VWRhAu in Pmmm
functional: GGA-PBEsol
density: 15.32 g/cm³
average nearest-neighbor distance: 2.687 Å
cell parameter a: 3.733 Å
unit-cell edge length b: 3.864 Å
unit-cell edge length c: 4.018 Å
average of the 12 shortest interatomic distances from the Au site: 2.739 Å